Simulation summary

Sr₄SSe₃ (P4/mmm, No. 123) was studied in TM, where its volume equals 30 Å³/atom.